DFT results

[PBE+U] Li2CrSiO5 (space group No. 31): cell parameter a = 6.522 angstrom, lattice parameter b = 4.481 angstrom, c-axis length = 6.282 angstrom
[PBEsol] Fe2SeTe (space group No. 187), uniaxial strain ε = +1.5% along [1-100]: total magnetic moment per atom = 0.8 μB per atom
[PBE] L12-ordered PtFe3: ρ = 11.55 g/cc, mean nearest-neighbour distance = 2.642 angstrom, cell parameter a = 3.736 angstrom, mean distance between the iron site and the 12 closest atoms = 2.642 angstrom [lab value: a = 3.76 Å (cP4)]
[PBE] AgHF2 (space group R-3m), on the lattice of NaHF2: mean nearest-neighbour distance = 1.431 angstrom, mean distance between the silver site and the 6 closest atoms = 2.363 angstrom
[PBE] Zr8CN7 (space group No. 12), uniaxial strain ∥ [100]: +3.6%, transverse dimensions constant: mean nearest-neighbour distance = 2.298 angstrom, minimum first-shell coordination distance d_min of Zr = 2.294 angstrom, longest Zr–neighbour distance in the first coordination sphere = 2.383 angstrom
[r2SCAN] SnSi4Ge5 (space group Cm): cell volume per atom = 23 Å³ per atom
[HSE06] GeSn2N4 (space group P21/m): calculated band gap = 1.9 eV
[PBE] ScInN2 (space group No. 166), -2% (0001) biaxial strain: cell volume per atom = 12 Å³ per atom
[PBEsol] Mg2LuTaO6 (space group No. 123): cell volume per atom = 13 Å³ per atom
[PBEsol] HfTi3O8 (space group No. 21): effective mass of electrons = 0.66 m0
[GFN1-xTB (tight binding)] hcp Pd (space group P63/mmc) (remark: without LO-TO splitting): highest optical phonon frequency at Γ = 182 cm-1
[B3LYP] Pb2TiSnO6 (space group No. 25), +1% (001) biaxial strain, out-of-plane dimension fixed: calculated Eg (direct) = 3.336 eV
[MACE-MPA-0 (machine-learned potential)] TiCuAl2 (space group P4/mmm): lowest zone-centre optic mode frequency (negative when imaginary) = 150.3 cm-1
[PET-OMAD-S (machine-learned potential)] Al4PN3 (space group No. 215): cell volume per atom = 13 Å³ per atom
[PBEsol] Cd2SSe (space group No. 160), +1% (0001) biaxial strain: total energy per atom referenced to zero strain = 1.344 meV per atom, average of the two in-plane principal stresses (tension taken as positive) = 0.923 GPa
[PET-OMAD-S (machine-learned potential)] Sn5Si9 (space group No. 160), uniaxial strain ε = -1.2% along [11-20]: total energy per atom referenced to zero strain = 0.986 meV per atom, axial stress under uniaxial loading (tensile positive) = -1.050 GPa